First-principles data

At the r²SCAN level, tetragonal Fe5Si2B (I4/mcm) shows a maximum magnetic moment on an individual atom of 2.34 Bohr magnetons, a saturation magnetisation μ_0M_s of 0.00 T, an absolute DOS spin polarization at EF of 0.00 % and an energetic preference for ferromagnetism over the lowest-lying alternative ordering of -5 meV per magnetic atom.